Calculated properties

phosphorus pentasulfide (P4S10) in P-1, (011)-oriented surface
functional: r2SCAN+D4
γ_surf: 0.11 J m⁻²